First-principles data

BaSc5Ru4 [P4/nmm]
functional: r2SCAN meta-GGA
density: 5.44 g/cm³
energy above competing phases: 48 meV/atom
cohesive energy: 5.20 eV/atom
states at Fermi level: 0.74 per eV per atom

CsTa2W7Si18C2N34 [Amm2, No. 38]
functional: r2SCAN meta-GGA
density: 5.36 g/cm³
energy above competing phases: 59 meV/atom
cohesive energy: 6.28 eV/atom
states at Fermi level: 0.11 per eV per atom

NbReB2 [Amm2, No. 38]
functional: r2SCAN meta-GGA
density: 11.80 g/cm³
energy above competing phases: 116 meV/atom
cohesive energy: 7.10 eV/atom
states at Fermi level: 0.41 per eV per atom

Hf3ZrTi5 [P-62m, No. 189]
functional: r2SCAN meta-GGA
density: 8.12 g/cm³
energy above competing phases: 20 meV/atom
cohesive energy: 5.36 eV/atom
states at Fermi level: 0.62 per eV per atom

Cu3Al4O8 [P-1, No. 2]
functional: r²SCAN+U
density: 4.83 g/cm³

PtSn2O6 [P42/mnm, No. 136]
functional: r²SCAN+rVV10
density: 8.39 g/cm³
energy above competing phases: 13 meV/atom
cohesive energy: 4.86 eV/atom

molybdic oxide [Pcca, No. 54]
functional: r2SCAN meta-GGA
density: 4.20 g/cm³
energy above competing phases: 11 meV/atom
cohesive energy: 5.60 eV/atom
expt.: MoO3 (Pnma): density 4.7 g/cm³ (given as relative density); MoO3 (rhombic, Pnma): cohesive energy 5.5367 eV per atom (0 K)

hafnium titanate [C2/c, No. 15]
functional: r2SCAN meta-GGA
density: 7.66 g/cm³
cohesive energy: 7.29 eV/atom
expt.: HfTiO4 (Pbcn): density 7.21 g/cm³

Nb2WO8 [Pmmn, No. 59]
functional: r2SCAN meta-GGA
density: 5.37 g/cm³
energy above competing phases: 10 meV/atom
cohesive energy: 6.63 eV/atom

CaPbZnWO6 [Pc, No. 7]
functional: r²SCAN+rVV10
density: 8.11 g/cm³
cohesive energy: 5.53 eV/atom

Th2Tc3CoSi4 [Ibam]
functional: r2SCAN meta-GGA
density: 8.96 g/cm³
energy above competing phases: -6 meV/atom
cohesive energy: 6.12 eV/atom
states at Fermi level: 0.58 per eV per atom

AgAlSeS [P1, No. 1]
functional: r²SCAN+rVV10
density: 4.53 g/cm³
energy above competing phases: 8 meV/atom
cohesive energy: 3.96 eV/atom